Simulation summary

Q: What does G₀W₀@r2SCAN give for NaSb in P21/c, monoclinic (structure relaxed with r2SCAN+rVV10)?
A: The calculated minimum direct energy gap is 1.31 eV.
In the lab, it shows a band gap of 0.82 eV.